Simulation summary

crystal; symmetry; system; method; remark; result
scheelite SrWO4; -; -; r²SCAN with HSE06 band edges; -; p-type doping limit above the VBM 1.23 eV
Ti5TaC4; C2/m; (001) surface, ending in half a plane of Ti over Ti and C; r²SCAN; -; outward relaxation of surface Ti atoms relative to the slab center -0.24 angstrom
wolframite-type ScTaO4; -; substitutional W impurity at the Ta site; HSE; -; "0–0 transition energy for hole capture starting from charge state 0 3.97 eV; reorganization energy for hole capture by the q = 0 defect 1.11 eV; mean energy of the phonons coupled to hole capture by a centre of charge 0 87 meV; lower bound on the Huang–Rhys factor S for hole capture in charge state 0 12.7; classical hole capture barrier (q = 0) 1.83 eV; peak photon energy emitted if hole capture by the 0 charge state is radiative 2.86 eV"
MgZn3S4(011) slab; Pm; terminated by Zn2S2 over MgZnS2, from the bulk band edges; HSE; -; electron affinity (EA) 3.5 eV
BaAgSeF; P4/nmm; neutral Se monovacancy, under selenium-rich conditions; r²SCAN; -; defect formation enthalpy ΔH_f 2.6 eV
ScVP; P4/nmm; (101) surface, ending in Sc over Sc and, on the other side, ending in V over 2 P; r²SCAN; -; "averaged surface energy E_surf 2.21 J/m2; mean tensile surface stress τ (in-plane average) 0.9 N/m"
YAgZrS4(001) slab; Imma; terminated by Zr2S4 over Ag, from the bulk band edges; HSE; -; electron affinity (EA) 4.8 eV
CsNaTe; P4/nmm; substitutional Sr impurity at the Cs site; r²SCAN+rVV10 with HSE06 band edges; -; "(0/1+) CTL above the VBM 2.84 eV; (0/1+) CTL below the CBM 0.06 eV"
sulvanite Cu3VS4; P-43m; Mo on V's site, in the growth that favours it most; r²SCAN with HSE06 band edges; further charges may be stable; "formation energy in the +1 charge state with the Fermi level at the valence band maximum -0.65 eV; formation energy in the -2 charge state with the Fermi level at the valence band maximum 5.34 eV"
MgCdSe2; P3m1; H interstitial defect; HSE; -; "(1−/1+) CTL above the VBM 1.73 eV; (1−/1+) CTL below the CBM 0.63 eV"
V2MoO8(150) slab; Cmm2; terminated by a half-occupied layer of O over O, from the bulk band edges; r²SCAN+rVV10; -; ionization potential (IP) 8.6 eV
rutile MgF2; P42/mnm; F vacancy, in the growth that favours it most; r²SCAN with HSE06 band edges; -; E_form (E_F at midgap) -0.69 eV